First-principles data

Calculations on Zn7Cu5La [Imm2] with r²SCAN yield a plasma frequency of 4.55 eV, a rms Fermi velocity of 5.04 ×10⁵ m/s, a resistivity times mean free path of 12.7 ×10⁻¹⁶ Ω m², a lowest plasma frequency of 4.19 eV, a highest plasma frequency of 4.75 eV and a resistivity times mean free path along best axis of 11.7 ×10⁻¹⁶ Ω m². Calculations on InRh2Sc3 [P4/mmm] with r²SCAN yield a plasma frequency of 3.92 eV, a rms Fermi velocity of 5.01 ×10⁵ m/s, a resistivity times mean free path of 17.5 ×10⁻¹⁶ Ω m², a lowest plasma frequency of 3.41 eV, a highest plasma frequency of 4.79 eV and a resistivity times mean free path along best axis of 12.6 ×10⁻¹⁶ Ω m². Calculations on ZnPtCoMn [F-43m] with r²SCAN yield a plasma frequency of 4.13 eV, a rms Fermi velocity of 5.34 ×10⁵ m/s and a resistivity times mean free path of 15.7 ×10⁻¹⁶ Ω m². With r²SCAN, we obtain for PtRh2Ru [R-3m] a plasma frequency of 8.02 eV, a rms Fermi velocity of 6.12 ×10⁵ m/s, a resistivity times mean free path of 4.89 ×10⁻¹⁶ Ω m², a lowest plasma frequency of 5.99 eV, a highest plasma frequency of 8.86 eV and a resistivity times mean free path along best axis of 3.95 ×10⁻¹⁶ Ω m².